Computed values

| Crystal | Symmetry | Functional | Result |
|---|---|---|---|
| Tl3Mg2PaSe6 | C2/m | r2SCAN+rVV10 | electrons per atom (filled shells, Se 4p) 4.7; band centre from the valence band top (filled shells, Se 4p) -2.12 eV |
| NaGdP4O12 | P2_1/c | r²SCAN | site moments (Gd) 6.89 μB |
| SrMoON2 | P2_1/c | r²SCAN | mean Bader basin volume (Sr) 15.9 Å³; mean Bader basin volume (Mo) 9.7 Å³; mean Bader basin volume (O) 12.6 Å³; mean Bader basin volume (N) 13.8 Å³ |
| Pt2MnIn | I4/mmm | r²SCAN | mean Bader charge (Pt) -0.89 e; mean Bader charge (Mn) 0.95 e; mean Bader charge (In) 0.83 e |
| RbSnVCl6 | P312 | r2SCAN+U+rVV10 | quadrupole coupling size (Cl) 15.8 MHz; highest NQR line (Cl) 8.60 MHz |
| Zr5RuSb2 | I4/mcm | r²SCAN | interband ε2 (0.5 eV) 77; interband ε2 (0.75 eV) 43; interband ε2 (1 eV) 39; interband ε2 (1.25 eV) 25; interband ε2 (1.5 eV) 20; interband ε2 (2 eV) 15 |
| V2Fe3Ni4 | C2/m | r²SCAN | elastic constant (C46) 6.0 GPa |
| Tl2MgHfO6 | R3 | r2SCAN shifted to the HSE06 gap | refractive index at long wavelengths 2.23; electronic permittivity 4.95; refractive index at 589 nm 2.36; birefringence at long wavelengths 0.149; birefringence at 589 nm 0.175; onset of direct absorption at 1 per μm 2.69 eV |
| SrNi4P3 | P4/mmm | r²SCAN | field gradient Vzz (Sr) -2.36 ×10²¹ V/m²; field gradient's asymmetry (Sr) 0.00; quadrupole coupling size (Sr) 17.4 MHz; highest NQR line (Sr) 2.90 MHz; field gradient Vzz (Ni) -1.53 ×10²¹ V/m²; field gradient's asymmetry (Ni) 0.17 |
| Nb5Mo4Pd | P4/mmm | r²SCAN | interband ε2 (3 eV) 20; interband ε2 (5 eV) 18 |
| Sc6RhSe2 | P-62m | r²SCAN | interband ε2 (3 eV) 11; interband ε2 (5 eV) 7.3 |
| C17H14Cl2O4 | P-1 | r2SCAN+rVV10 shifted to the HSE06 gap | onset of direct absorption at 1 per μm 5.04 eV; theoretical onset above band gap 0.04 eV; onset of direct absorption at 10 per μm 5.17 eV; direct absorption at 589 nm 0.00 per μm; efficiency of an ideal solar cell 0.5 μm thick by direct absorption 0.0 % |
| C8H9BrOS | P-1 | r2SCAN+rVV10 shifted to the HSE06 gap | refractive index at long wavelengths 1.75; electronic permittivity 3.08; refractive index at 589 nm 1.78; birefringence at long wavelengths 0.086; birefringence at 589 nm 0.095; Abbe number 42 |
| ordered Sr0.5Ca0.5Ag5 | Pmmm | r²SCAN | daylight through a 10 nm film 51 %; width of hyperbolic range 0.00 eV; mean interband ε2 from 800 to 2500 nm 18 |
| SrAl2Po4 | Cccm | r2SCAN+rVV10 | mean Bader charge (Sr) 1.49 e; mean Bader charge (Al) 1.77 e; mean Bader charge (Po) -1.26 e |
| Na2TiVO5 | Cmc2_1 | r2SCAN+U | mean electron effective mass 7.00 m_e |